Crystal & Space group & System & Method & Calculated band gap [eV] \\
\hline
(11$\bar{2}$0)-oriented HfPdNiAl surface & P$\bar{6}$m2 & t$_{film}$ = 4.1 Å & HISS & 0.00 \\
(11$\bar{2}$0)-oriented Cd$_2$ZnS$_2$Te surface & P3m1 & t$_{film}$ = 10.4 Å & r²SCAN & 1.44 \\